Computed values

HSE06 predicts that O vacancy with added N near the amorphous SiO2/amorphous InGaZnO4 interface (6.4 angstroms inside the InGaZnO4 (amorphous) from interface 1) (remark: one site in one model; shallow levels aren't counted; includes a wider rearrangement of the stack) has a stable charge with the Fermi level at the VBM of amorphous InGaZnO4 of 4 e and a stable charge with the Fermi level at the CBM of amorphous InGaZnO4 of -1 e.
B3LYP-D4/C-PCM predicts that the second intermediate in the aqueous cleavage of the Si-C bond of SiF3-CH3 (a cluster model of a low-k organosilicate) by HF2⁻ (4 further explicit waters, etchant at 1 mol/L, associative path; at this point: adduct) has a Si-C distance (bond to the leaving group) of 1.912 Å.
r²SCAN+rVV10//rev-vdW-DF2 predicts that the reaction CCHCHCHC* → CCHCHCC* + H* on Ru(10-15) (remark: not checked against measurements) has a reaction energy (each species adsorbed separately) of 0.12 eV.
r2SCAN gives MnP-type NiSi with B substituted on Si sites at the (111) twin boundary (area per solute atom of 1.14 nm²) (remark: not checked against measurements) a segregation energy from a substitutional site in bulk NiSi (negative if bound) (most stable site) of -0.51 eV.
PBEsol ΔSCF on r²SCAN+rVV10 geometries predicts that a C atom (in C4H10AlO; bonded to 3 H and Al) of the adsorbed product of the step Si-H* + AlMe2(OiPr) → Si-AlMe(OiPr)* + CH4 on dimerized Si(100) (2×1) with a monolayer of H, one on each dimer atom (coverage 0.85 × 10¹⁴ cm⁻²) (remark: not checked against measurements; the product may have lower forms) has a core-level C 1s binding-energy shift (relative to C bonded to 3 H and Al in gaseous AlMe2(OiPr)) of -1.20 eV.
transition-state theory on rev-vdW-DF2//r²SCAN+rVV10 predicts that MoCl5 adsorbed on a full inhibitor layer of 1,2,4-triazole (bound by triazole + NH2* → C2H2N3* + NH3; 3.4 per nm²), less one molecule per cell, on a-Si3N4 surface bearing 4.3 NH2 groups and 4.3 NH groups per nm² (surface cell area 1.16 nm², p = 10 Pa) (remark: not checked against measurements; one patch of a glass that a learned potential made; the slab has a lower form; with estimated vibrations) has a log10 of the equilibrium fractional coverage by the intact molecule, ignoring reactions (400 °C) of -3.2.
a collision-limit estimate on CCSD(T)//PBE0-D3(BJ) predicts that the gas-phase reaction VI → V + I (remark: not checked against measurements; a ground state's spin is unsure; a large T1 diagnostic) has a log10 of an upper bound on the high-pressure rate constant in s⁻¹ (200 °C) of -15.4, a log10 of an upper bound on the high-pressure rate constant in s⁻¹ (300 °C) of -10.2 and a log10 of an upper bound on the high-pressure rate constant in s⁻¹ (400 °C) of -6.6.
r²SCAN with a full core hole gives an O atom (neighbours Ga at 1.79 Å (which has 4 O), In at 2.08 Å (5 O), In at 2.12 Å (6 O)) in amorphous In-Ga oxide (In:Ga = 3:1) (defect-free, quenched sample 2, 1 eV broadening, energy scale calibrated to ZnO's measured peak) (remark: such values missed their lab check; a learned potential made the glass) an onset of the O K-edge absorption (where the cross-section reaches 0.25 Mb) of 532.09 eV, a centroid of the O K-edge absorption (over 528 to 548 eV) of 538.62 eV, a peak energy of the O K-edge absorption (1st of 4 peaks) of 533.9 eV, a peak energy of the O K-edge absorption (2nd of 4 peaks) of 537.4 eV, a peak energy of the O K-edge absorption (3rd of 4 peaks) of 540.3 eV and a peak energy of the O K-edge absorption (4th of 4 peaks) of 543.4 eV.
r2SCAN predicts that fluorine substituting for oxygen in amorphous indium gallium zinc oxide (In:Ga:Zn = 1:1:2) (where the host O atom was bonded to Zn at 1.94 and 2.00 Å, to In at 2.12 Å and to Ga at 2.14 Å) (remark: a learned potential made the glass; not checked against measurements; one site in one model; includes a lasting rearrangement of the glass; in a larger cell the conduction band may take its electrons) has a transition level below conduction band (+1/-1) of -0.75 eV.
HISS predicts that Ti(i) in baddeleyite-type hafnium oxide (spin state with total moment 1 μB for defect charge +3 and 0 μB for defect charge +2) (remark: the spin is unsure; a lower electronic state was found; such values missed their lab check) has a vertical emission energy if radiative (electron capture at charge +3) of 1.70 eV and a vertical photoionization energy (electron release from charge +2) of 3.83 eV.
PBE0-D3(BJ)//ωB97X-D3(BJ) gives SbH(SiH3)⁻ formation by electron attachment to gas-phase SbH2(SiH3) with loss of a neutral hydrogen atom (remark: not checked against measurements) a thermochemical threshold energy at 0 K of 0.99 eV.
PBEsol predicts that AlN, layered hexagonal, buckling suppressed by constraint, Y dopant on 41.7% of cation sites (cell and ions relaxed to zero stress, single Al28Y20N48 SQS cell) (remark: not checked against measurements) has a lattice constant a of 3.594 Å and a lattice constant c of 4.578 Å.
harmonic transition-state theory on rev-vdW-DF2 gives the elementary step CH3C(C)CH3* + O* → CH3C(C)CH2* + OH* on Mo(110) (remark: this method missed its lab check on barriers) a log10 of the forward rate constant in s⁻¹ (200 °C, per site at unit coverages) of 0.7, a log10 of the forward rate constant in s⁻¹ (300 °C, per site at unit coverages) of 2.8, a log10 of the forward rate constant in s⁻¹ (400 °C, per site at unit coverages) of 4.3 and a log10 of the backward rate constant in s⁻¹ (300 °C, per site at unit coverages) of 7.1.
RPBE//rev-vdW-DF2 gives the reaction Ir(CH2CHCH2)(CO)3* → Ir(CO)3* + CH2CHCH2* on Si-terminated IrSi(011) (axes b < a < c) an activation barrier from the adsorbed reactant of 0.08 eV and an energy of the transition state relative to the gas-phase reactant of -0.94 eV.
ωB97M-V//ωB97X-D3(BJ) predicts that the gas-phase dissociation C4F10 → n-C3F7 + CF3 (parent molecule: decafluorobutane) (remark: not checked against measurements) has a bond dissociation energy at 0 K of 3.93 eV.
RPBE//rev-vdW-DF2 gives cleavage of hydrogen from surface-bound NH2, with NH and H both staying adsorbed, on CoSi2(111) terminated by silicon an activation barrier from the adsorbed reactant of 1.52 eV.